When a F–H defect pair (F$_\text{i}$–H$_\text{i}$) in alpha-gallium nitride (charge +1, spin 1/2, about C1 symmetry, nucleus: F with 2 Ga at 1.88 to 1.91 Å and 1 N at 2.07 Å, part of the defect, 2.07 Å from the atom with the most spin) is calculated with r2SCAN on HSE06 geometries (remark: a lower, rearranged state exists), the net spin on the atom (in its Voronoi cell) is 0.094 electrons.

We ran ωB97X-D3(BJ) on gaseous P2 (name: diphosphorus) and found that its P-P distance is 1.864 Å.

We ran ωB97M-V/SMD//B3LYP-D4 on the third transition state in the aqueous cleavage of the Si-O bond of Si(NH2)2(OH)-OSiH3 (a cluster model of silicon oxynitride) by water (3 further explicit waters, in pure water, associative path; at this point: Si-O forms and H transfer) and found that its Si-O Wiberg bond order (bond to the leaving group) is 0.64, its intrinsic atomic orbital charge on the central Si is 1.81 e, its intrinsic atomic orbital charge on the leaving O is -1.03 e and its Si-O Wiberg bond order (forming bond) is 0.18.

We ran ωB97M-V//ωB97X-D3(BJ) on gaseous FeMe2 (name: dimethyliron) and found that its Fe 3d share of the extra electron's orbital in the relaxed anion is 53 %, its Fe 4s share of the extra electron's orbital in the relaxed anion is 40 %, its share of the extra electron's orbital in the relaxed anion that lies outside the free atoms' occupied shells is 4 % and its root-mean-square radius of the extra electron's orbital in the relaxed anion is 1.8 Å.

We ran ωB97M-V//ωB97X-D3(BJ) on gaseous TeHPh (name: hydrido(phenyl)tellurium) (remark: not checked against measurements) and found that its vertical ionization energy is 8.28 eV and its adiabatic ionization energy is 7.89 eV.

When the transition state of the gas-phase ligand exchange CoCp(CO)2 + AlH3 → CoH(CO)2 + AlH2Cp (step 2 of 2 on the singlet surface) is calculated with ωB97X-D3(BJ), the magnitude of the imaginary frequency is 263 cm-1, the Co-Al distance (additional bond between the two reactants) is 2.46 Å, the Co-Al Mayer bond order (additional bond between the two reactants) is 0.34 and the total Hirshfeld charge on the first reactant's atoms is 0.05 e.

We ran DD-r2SCAN on an interstitial Ag atom in monoclinic hafnia (total magnetic moment 0 μB for q = +1 and 1 μB for q = 0) (remark: one charge is never the lowest (negative U); the host also self-traps holes; such values missed their lab check) and found that its emission width at 0 K (hole capture at charge 0) is 0.53 eV.

When SiF$_4$(a) → SiF$_3$(a) + F(a) on the Si-terminated (111) face of CoSi$_2$ is calculated with harmonic transition-state theory on r2SCAN+rVV10//rev-vdW-DF2 (remark: the same calculation in rev-vdW-DF2 missed its lab check on barriers), the log10 of the forward rate constant in s⁻¹ (200 °C) is 0.6, the log10 of the forward rate constant in s⁻¹ (300 °C) is 2.6, the log10 of the forward rate constant in s⁻¹ (400 °C) is 4.0, the log10 of the backward rate constant in s⁻¹ (300 °C, per site at unit coverages) is -1.8 and the log10 of the reaction probability per collision from the gas (300 °C) is -10.3.

When the aqueous conversion of [Au(C2H4NO2)(H2O)] (linear, singlet, ligand bound by 1 amine N) to [Au(C2H5NO2)(OH)] (linear, singlet, ligand bound by 1 amine N, protonated at carboxyl O) (balanced by liquid water; ligand, in any protonation state: glycinate) is calculated with ωB97M-V/SMD//B3LYP-D4 with 12 explicit outer waters and a learned potential's vibrations (remark: not checked against measurements; unsure by about 10 kJ/mol), the standard Gibbs energy change at 25 °C is 15.0 kJ/mol.

When a vacancy–H defect pair (V$_\text{Ga}$–H$_\text{i}$) in cubic gallium arsenide (charge 0, spin 1, about Cs symmetry, nucleus: As with 3 Ga at 2.44 to 2.47 Å, 3.68 Å from the atom with the most spin) is calculated with DD-PBE0 on HSE06 geometries (remark: the ground state is unsure; rough, as it's sensitive to the k-mesh), the quadrupole coupling eQVzz/h of ⁷⁵As is 33.8 MHz.

We ran r2SCAN with semicore states on an O atom (bonded to 1 In and 2 Zn at 1.86 to 2.12 Å) in reduced-density amorphous InGaZnO$_4$ (ρ = 4.75 g cm⁻³) (pristine structure from quench run 1) (remark: such values missed their lab check; a learned potential made the glass) and found that its quadrupole coupling C_Q of ¹⁷O is 5.88 MHz.

We ran r2SCAN + harmonic transition-state theory on an N dangling bond (backed by two Si) near the interface of Si3N4 on the polar faces of GaN (4.8 Å into the amorphous Si3N4 from interface 2, the N face, (000-1), of GaN against Si3N4, total charge 0, reaction: N• + H2 → N-H + H) (remark: one path at one site in one model; only H's modes are counted; no tunnelling; not checked against measurements) and found that its kinetic isotope effect on the reverse rate, hydrogen over deuterium (at 125 °C) is 1.9 and its kinetic isotope effect on the reverse rate, hydrogen over deuterium (at 400 °C) is 1.7.